1. Nb8RhSi2Sb4 [I-42m]: r2SCAN ⟨q_Bader⟩(Nb) 0.76 e, ⟨q_Bader⟩(Rh) -0.65 e, ⟨q_Bader⟩(Si) -1.11 e, ⟨q_Bader⟩(Sb) -0.80 e
2. Ca2Pd4Sn3As [P-4m2]: r2SCAN ⟨q_Bader⟩(Ca) 1.46 e, ⟨q_Bader⟩(Pd) -0.79 e, ⟨q_Bader⟩(Sn) 0.22 e, ⟨q_Bader⟩(As) -0.42 e
3. Fe3Ni6Zn [P21/m]: r2SCAN ⟨q_Bader⟩(Fe) 0.37 e, ⟨q_Bader⟩(Ni) -0.23 e, ⟨q_Bader⟩(Zn) 0.25 e
4. Mn4CrSe8 [R-3m]: r2SCAN ⟨q_Bader⟩(Mn) 1.19 e, ⟨q_Bader⟩(Cr) 1.24 e, ⟨q_Bader⟩(Se) -0.75 e
5. Ti2Pd8Sb [C2/m]: r2SCAN ⟨q_Bader⟩(Ti) 1.57 e, ⟨q_Bader⟩(Pd) -0.45 e, ⟨q_Bader⟩(Sb) 0.50 e
6. pyrochlore Hg2Nb2O7: r2SCAN ⟨q_Bader⟩(Hg) 1.15 e, ⟨q_Bader⟩(Nb) 2.93 e, ⟨q_Bader⟩(O) -1.17 e
7. La6Bi3Te2Se [C2/m]: r2SCAN+rVV10 ⟨q_Bader⟩(La) 1.53 e, ⟨q_Bader⟩(Bi) -1.62 e, ⟨q_Bader⟩(Te) -1.42 e, ⟨q_Bader⟩(Se) -1.51 e
8. LaYAu2 [Amm2]: r2SCAN ⟨q_Bader⟩(La) 1.50 e, ⟨q_Bader⟩(Y) 1.73 e, ⟨q_Bader⟩(Au) -1.62 e
9. Cs2(N3)Cl [P4/mbm]: r2SCAN+rVV10 ⟨q_Bader⟩(Cs) 0.86 e, ⟨q_Bader⟩(N) -0.29 e, ⟨q_Bader⟩(Cl) -0.85 e
10. LaNi2PtB [Imma]: r2SCAN ⟨q_Bader⟩(La) 1.60 e, ⟨q_Bader⟩(Ni) -0.22 e, ⟨q_Bader⟩(Pt) -1.01 e, ⟨q_Bader⟩(B) -0.15 e
11. MgPd4Al3 [P4/mmm]: r2SCAN ⟨q_Bader⟩(Mg) 1.61 e, ⟨q_Bader⟩(Pd) -1.69 e, ⟨q_Bader⟩(Al) 1.72 e
12. Er [P63/mmc]: r2SCAN ⟨q_Bader⟩(Er) 0.02 e
13. Ti3AsTe3 [P63/m]: r2SCAN+rVV10 ⟨q_Bader⟩(Ti) 1.40 e, ⟨q_Bader⟩(As) -1.46 e, ⟨q_Bader⟩(Te) -0.92 e
14. NdCrAsO [P4/nmm]: r2SCAN ⟨q_Bader⟩(Nd) 2.06 e, ⟨q_Bader⟩(Cr) 0.73 e, ⟨q_Bader⟩(As) -1.41 e, ⟨q_Bader⟩(O) -1.38 e
15. V2S [P4/nmm]: r2SCAN+rVV10 ⟨q_Bader⟩(V) 0.54 e, ⟨q_Bader⟩(S) -1.08 e
16. Ca2ZnP [Amm2]: r2SCAN ⟨q_Bader⟩(Ca) 1.36 e, ⟨q_Bader⟩(Zn) -0.96 e, ⟨q_Bader⟩(P) -1.77 e
17. Ca3Mn2V3O12 [Ia-3d]: r2SCAN+U ⟨q_Bader⟩(Ca) 1.63 e, ⟨q_Bader⟩(Mn) 1.63 e, ⟨q_Bader⟩(V) 2.19 e, ⟨q_Bader⟩(O) -1.23 e
18. Zr4CoBi [P21/m]: r2SCAN ⟨q_Bader⟩(Zr) 0.95 e, ⟨q_Bader⟩(Co) -2.23 e, ⟨q_Bader⟩(Bi) -1.57 e
19. CoPd2Au [P4/mmm]: r2SCAN ⟨q_Bader⟩(Co) 0.50 e, ⟨q_Bader⟩(Pd) -0.19 e, ⟨q_Bader⟩(Au) -0.12 e
20. YFe5P3 [Pnma]: r2SCAN ⟨q_Bader⟩(Y) 1.68 e, ⟨q_Bader⟩(Fe) 0.41 e, ⟨q_Bader⟩(P) -1.25 e
21. PdCu6Zn2 [C2/m]: r2SCAN ⟨q_Bader⟩(Pd) -0.52 e, ⟨q_Bader⟩(Cu) -0.02 e, ⟨q_Bader⟩(Zn) 0.31 e
22. La2Pt4AsP3 [P-4m2]: r2SCAN ⟨q_Bader⟩(La) 1.68 e, ⟨q_Bader⟩(Pt) -0.65 e, ⟨q_Bader⟩(As) -0.02 e, ⟨q_Bader⟩(P) -0.24 e
23. HfTi2InB [P4/mmm]: r2SCAN ⟨q_Bader⟩(Hf) 1.34 e, ⟨q_Bader⟩(Ti) 1.26 e, ⟨q_Bader⟩(In) -1.47 e, ⟨q_Bader⟩(B) -2.40 e
24. Mg3FePt12 [P4/mmm]: r2SCAN ⟨q_Bader⟩(Mg) 1.66 e, ⟨q_Bader⟩(Fe) 1.06 e, ⟨q_Bader⟩(Pt) -0.50 e
25. Li4FeH6 [R-3c]: r2SCAN ⟨q_Bader⟩(Li) 0.88 e, ⟨q_Bader⟩(Fe) 0.25 e, ⟨q_Bader⟩(H) -0.63 e
26. KAsSe2 [Cc]: r2SCAN+rVV10 ⟨q_Bader⟩(K) 0.81 e, ⟨q_Bader⟩(As) 0.48 e, ⟨q_Bader⟩(Se) -0.65 e
27. RaCa2(CO3)2F2 [Cmcm]: r2SCAN ⟨q_Bader⟩(Ra) 1.75 e, ⟨q_Bader⟩(Ca) 1.66 e, ⟨q_Bader⟩(C) 2.33 e, ⟨q_Bader⟩(O) -1.34 e, ⟨q_Bader⟩(F) -0.85 e
28. C20H14F4N4O2 [P-1]: r2SCAN+rVV10 ⟨q_Bader⟩(C) 0.42 e, ⟨q_Bader⟩(H) 0.14 e, ⟨q_Bader⟩(O) -1.24 e, ⟨q_Bader⟩(N) -1.29 e, ⟨q_Bader⟩(F) -0.68 e
29. Fe5Ir6Ga [Cmmm]: r2SCAN ⟨q_Bader⟩(Fe) 0.85 e, ⟨q_Bader⟩(Ir) -0.85 e, ⟨q_Bader⟩(Ga) 0.82 e
30. HgBi2 [I4/mmm]: r2SCAN+rVV10 ⟨q_Bader⟩(Hg) -0.22 e, ⟨q_Bader⟩(Bi) 0.11 e
31. Au7InGe2 [I4/mmm]: r2SCAN ⟨q_Bader⟩(Au) -0.29 e, ⟨q_Bader⟩(In) 0.93 e, ⟨q_Bader⟩(Ge) 0.56 e
32. LiAgH2F8 [P-1]: r2SCAN+rVV10 ⟨q_Bader⟩(Li) 0.92 e, ⟨q_Bader⟩(Ag) 2.01 e, ⟨q_Bader⟩(H) 0.75 e, ⟨q_Bader⟩(F) -0.55 e